DFT results

We ran DD-PBE0 on HSE06 geometries on hafnium on the lanthanum site paired with an oxygen monovacancy in hexagonal lanthanum(III) oxide (charge -3, spin 1, on the O site with 4 La at a mean 2.39 Å, about Cs symmetry, nucleus: La with 6 O at 2.40 to 3.03 Å, 3.69 Å from the atom with the most spin, mean of 2 alike) (remark: hardly checked against measurements for such a metal; the ground state is unsure; the orbital term is left out, and may be large; the isotropic part lacks core polarization) and found that its A_iso(¹³⁹La) is 96.8 MHz and its anisotropic ¹³⁹La hyperfine coupling constant b (A∥ = a + 2b) is 9.43 MHz.